Compound; Symmetry; Method; Result
InSbSe3; Cmc21, no. 36; rVV10; formation energy per atom -0.35 eV atom⁻¹
V8Mo3Nb; P-4m2, no. 115; PET-OMat-S (machine-learned potential); "Hill-averaged shear modulus GH 70.07 GPa; aggregate Young's modulus Y (VRH) 188.1 GPa; frequency of the highest optical mode at Γ in the computed cell 421.7 cm-1; energy relative to the composition-weighted average of NbV2 and MoV2 in their Fd-3m forms -16.41 meV/atom; Poisson's ratio from the Hill-averaged bulk and shear moduli 0.342; longitudinal sound velocity vl (polycrystalline) 6.246 km s⁻¹"